Formula, Symmetry, Functional, Result
tetragonal NbPd6Bi, "P4/mmm, #123", DFT (r2SCAN), Bi quadrupolar coupling constant C_Q (absolute value) 27.6 MHz; highest zero-field quadrupole resonance frequency of the Bi nuclei 4.60 MHz
monoclinic Mg2TiPd8, "C2/m, #12", DFT (r2SCAN), nearest-neighbour Mg–Pd distance 2.66 angstrom; nearest-neighbour Ti–Pd distance 2.69 angstrom; closest Pd–Pd contact distance 2.72 angstrom